We ran HSE06 hybrid DFT on Li_i^{0} in K1 Li1 Te2 Zn1 (#119) (25-atom cell, from the pure elements) (remark: doubtful: it includes the strain energy of another functional's geometry) and found that its ΔE_f is 1.2 eV.